an interstitial O2 molecule in amorphous In-Ga-Zn oxide (In:Ga:Zn = 1:1:2) was studied in DD-PBE0 (remark: a learned potential made the glass; not checked against measurements, and a related check on crystals missed), where its standard deviation over sites beside voids of the effective correlation energy U equals 0.43 eV.
an interstitially incorporated O<sub>2</sub> molecule in amorphous InGaZnO<sub>4</sub> prepared by melt quenching at 3 K/ps was studied in r2SCAN (remark: a learned potential made the glass; not checked against measurements, and a related check on crystals missed), where its standard deviation over sites beside voids of the effective correlation energy U equals 0.23 eV.
Within DD-PBE0, (O<sub>2</sub>)_i in a-GaZnO (Ga:Zn = 1:5) (remark: a learned potential made the glass; not checked against measurements, and a related check on crystals missed) is found to have a standard deviation over sites beside voids of the effective correlation energy U of 0.27 eV.
an interstitial O2 molecule in amorphous In-Ga oxide (In:Ga = 2:1) was studied in HSE06 (remark: a learned potential made the glass; not checked against measurements, and a related check on crystals missed), where its standard deviation over sites beside voids of the effective correlation energy U equals 0.52 eV.
Within HISS, an interstitial O<sub>2</sub> molecule in amorphous In-Ga-Zn oxide (In:Ga:Zn = 5:1:6) (remark: a learned potential made the glass; not checked against measurements, and a related check on crystals missed) is found to have a standard deviation over sites beside voids of the effective correlation energy U of 0.40 eV.
an interstitial O<sub>2</sub> molecule in amorphous In-Ga-Zn oxide (In:Ga:Zn = 4:1:1) was studied in DD-PBE0 (remark: a learned potential made the glass; not checked against measurements, and a related check on crystals missed), where its standard deviation over sites beside voids of the effective correlation energy U equals 0.43 eV.
an interstitial O2 molecule in amorphous Ga2O3 was studied in HSE06 (remark: a learned potential made the glass; not checked against measurements, and a related check on crystals missed), where its standard deviation over sites beside voids of the effective correlation energy U equals 0.62 eV.
Within DD-PBE0, an interstitial O<sub>2</sub> molecule in amorphous In-Ga-Zn oxide (In:Ga:Zn = 2:1:1) (remark: a learned potential made the glass; not checked against measurements, and a related check on crystals missed) is found to have a standard deviation over sites beside voids of the effective correlation energy U of 0.44 eV.
Within HSE06, an interstitial O<sub>2</sub> molecule in amorphous In-Ga-Zn oxide (In:Ga:Zn = 1:3:6) (remark: a learned potential made the glass; not checked against measurements, and a related check on crystals missed) is found to have a standard deviation over sites beside voids of the effective correlation energy U of 0.40 eV.
Within HSE06 (relaxed in HSE06), an interstitial O2 molecule in amorphous In-Ga-Zn oxide (In:Ga:Zn = 4:2:3) (remark: a learned potential made the glass; not checked against measurements, and a related check on crystals missed) is found to have a standard deviation over sites beside voids of the effective correlation energy U of 0.16 eV.
an interstitial O2 molecule in amorphous In-Ga oxide (In:Ga = 1:2) was studied in DD-PBE0 (remark: a learned potential made the glass; not checked against measurements, and a related check on crystals missed), where its standard deviation over sites beside voids of the effective correlation energy U equals 0.35 eV.
Within DD-PBE0, an interstitial O<sub>2</sub> molecule in amorphous In-Ga-Zn oxide (In:Ga:Zn = 3:1:1) (remark: a learned potential made the glass; not checked against measurements, and a related check on crystals missed) is found to have a standard deviation over sites beside voids of the effective correlation energy U of 0.33 eV.
(O<sub>2</sub>)_i in a-InGaO (In:Ga = 1:1) was studied in HSE06 (remark: a learned potential made the glass; not checked against measurements, and a related check on crystals missed), where its standard deviation over sites beside voids of the effective correlation energy U equals 0.53 eV.
(O<sub>2</sub>)_i in a-InZnO (In:Zn = 2:1) was studied in DD-PBE0 (remark: a learned potential made the glass; not checked against measurements, and a related check on crystals missed), where its standard deviation over sites beside voids of the effective correlation energy U equals 0.48 eV.
Within DD-PBE0, molecular O<sub>2</sub> at an interstitial site in a-In<sub>2</sub>O<sub>3</sub> (remark: a learned potential made the glass; not checked against measurements, and a related check on crystals missed) is found to have a standard deviation over sites beside voids of the effective correlation energy U of 0.59 eV.
Within r2SCAN, (O<sub>2</sub>)_i in a-InZnO (In:Zn = 1:1) (remark: a learned potential made the glass; not checked against measurements, and a related check on crystals missed; the sites that gave a value needn't be typical) is found to have a standard deviation over sites beside voids of the effective correlation energy U of 0.26 eV.